DFT results

Task: estimate the DFT-r2SCAN result for an In atom (bonded to 4 O; to 6 O without the defect; 3.09 Å from the defect) at an O vacancy holding two H (charge 0; as two H on metals; the missing O was bonded to 4 In; nearest metals In at 1.8 Å, In at 2.4 Å, In at 2.5 Å, In at 3.1 Å and In at 3.7 Å) in amorphous In$_{2}$O$_{3}$ (a-In$_{2}$O$_{3}$) (remark: such values missed their lab check, which had only other elements; a learned potential made the glass).
Answer: quadrupole coupling C_Q of ¹¹⁵In 224 MHz and field-gradient asymmetry η 0.62

Q: What does LAK on r2SCAN geometries give for an In atom (bonded to 5 O; to 6 O without the defect; 2.51 Å from the defect) at an O vacancy (charge +2; the missing O was bonded to 1 In and 2 Ga; nearest metals Ga at 2.4 Å, In at 2.5 Å, Ga at 2.9 Å, Ga at 2.9 Å and Ga at 3.3 Å) in amorphous oxide with a metal composition of In:Ga:Zn = 1:4:1 (remark: such values missed their lab check, which had only other elements; a learned potential made the glass)?
A: The quadrupole coupling C_Q of ¹¹⁵In is 214 MHz.

Q: What does LAK on r2SCAN geometries give for an In atom (bonded to 5 O at 2.06 to 2.21 Å) in amorphous oxide with a metal composition of In:Ga:Zn = 1:3:6 (quenched structure 3, no defects) (remark: such values missed their lab check, which had only other elements; a learned potential made the glass)?
A: The quadrupole coupling C_Q of ¹¹⁵In is 255 MHz.

Q: What does DFT-r2SCAN give for an In atom (bonded to 4 O and 1 H; to 5 O without the defect; 1.99 Å from the defect) at an O vacancy holding two H (charge +2; as one H on metal and a hydroxyl; the missing O was bonded to 2 In, 1 Ga and 1 Zn; nearest metals Ga at 1.7 Å, In at 2.2 Å, Zn at 2.6 Å, In at 2.7 Å and Ga at 3.7 Å) in amorphous oxide with a metal composition of In:Ga:Zn = 1:3:2 (remark: such values missed their lab check, which had only other elements; a learned potential made the glass)?
A: The quadrupole coupling C_Q of ¹¹⁵In is -303 MHz and the field-gradient asymmetry η is 0.02.

Q: What does LAK on r2SCAN geometries give for an In atom (bonded to 5 O; 3.74 Å from the defect) at an O vacancy holding one H (charge +1; as H on metal; the missing O was bonded to 1 Ga and 3 Zn; nearest metals Ga at 1.8 Å, Zn at 1.9 Å, Zn at 2.9 Å, Zn at 3.1 Å and Ga at 3.3 Å) in InGaZnO$_{4}$ (amorphous, quench rate = 3 K/ps) (remark: such values missed their lab check, which had only other elements; a learned potential made the glass; includes a lasting rearrangement of the glass)?
A: The quadrupole coupling C_Q of ¹¹⁵In is 230 MHz.

Task: estimate the HSE06 on r2SCAN geometries result for an In atom (bonded to 5 O; 2.75 Å from the defect) at interstitial H (charge +1; as a hydroxyl; nearest metals In at 2.7 Å, In at 2.7 Å, In at 2.8 Å, In at 2.8 Å and In at 2.9 Å) in amorphous In-Ga-Zn oxide (In:Ga:Zn = 10:1:1) (remark: such values missed their lab check, which had only other elements; a learned potential made the glass).
Answer: quadrupole coupling C_Q of ¹¹⁵In 171 MHz

Q: What does DFT-r2SCAN give for an In atom (bonded to 6 O; 3.60 Å from the defect) at an O vacancy (charge +2; the missing O was bonded to 4 Zn; nearest metals Zn at 1.9 Å, Zn at 2.3 Å, Zn at 2.3 Å, Zn at 2.6 Å and Zn at 3.1 Å) in a-In-Zn-O (cation ratio In:Zn = 1:5) (remark: such values missed their lab check, which had only other elements; a learned potential made the glass)?
A: The quadrupole coupling C_Q of ¹¹⁵In is 110 MHz and the field-gradient asymmetry η is 0.80.

Q: What does HSE06 on r2SCAN geometries give for an In atom (with a share of the trapped electrons; neighbours O at 2.17, 2.18, 2.24, 2.34 and 2.48 Å; nearest metal In at 2.77 Å; 2.74 Å from the defect) at interstitial H (charge -1; as a hydroxyl; nearest metals Ga at 2.4 Å, Ga at 2.7 Å, In at 2.7 Å, Ga at 2.9 Å and Ga at 3.6 Å) in amorphous In-Ga oxide (In:Ga = 1:5) (remark: such values missed their lab check, which had only other elements; a learned potential made the glass; metals trap two of the electrons, and in HSE06 such forms are almost never as stable as charge +1; includes a lasting rearrangement of the glass)?
A: The quadrupole coupling C_Q of ¹¹⁵In is -319 MHz and the field-gradient asymmetry η is 0.46.

Task: estimate the LAK on r2SCAN geometries result for an In atom (bonded to 5 O at 2.08 to 2.28 Å) in amorphous In-Ga-Zn oxide (In:Ga:Zn = 2:1:1) (defect-free, quenched sample 1) (remark: such values missed their lab check, which had only other elements; a learned potential made the glass; the sign means little, as η is near 1).
Answer: quadrupole coupling C_Q of ¹¹⁵In 139 MHz

Task: estimate the DFT-r2SCAN result for an In atom (bonded to 6 O; to 7 O without the defect; 3.96 Å from the defect) at an O vacancy holding one H (charge -1; as H on metal; the missing O was bonded to 1 In and 3 Zn; nearest metals Zn at 1.6 Å, Zn at 1.8 Å, In at 2.0 Å, Zn at 2.2 Å and Zn at 3.1 Å) in amorphous oxide with a metal composition of In:Ga:Zn = 5:1:6 (remark: such values missed their lab check, which had only other elements; a learned potential made the glass; it may ionize in a larger cell; metals trap two of the electrons, and in HSE06 such forms are almost never as stable as charge +1).
Answer: quadrupole coupling C_Q of ¹¹⁵In 211 MHz and field-gradient asymmetry η 0.15

Task: estimate the LAK on r2SCAN geometries result for an In atom (bonded to 6 O; 3.24 Å from the defect) at interstitial H (charge -1; as H on metal; nearest metals Zn at 1.6 Å, Zn at 2.0 Å, Ga at 2.5 Å, In at 3.2 Å and In at 3.2 Å) in amorphous oxide with a metal composition of In:Ga:Zn = 4:2:3 (remark: such values missed their lab check, which had only other elements; a learned potential made the glass; usually not the lowest form at this charge).
Answer: quadrupole coupling C_Q of ¹¹⁵In 107 MHz

Task: estimate the LAK on r2SCAN geometries result for an In atom (bonded to 5 O; 3.88 Å from the defect) at an O vacancy (charge 0; the missing O was bonded to 1 In, 1 Ga and 2 Zn; nearest metals Zn at 1.6 Å, Ga at 1.8 Å, Zn at 1.8 Å, In at 2.9 Å and Zn at 3.4 Å) in amorphous oxide with a metal composition of In:Ga:Zn = 2:1:2 (remark: such values missed their lab check, which had only other elements; a learned potential made the glass).
Answer: quadrupole coupling C_Q of ¹¹⁵In 204 MHz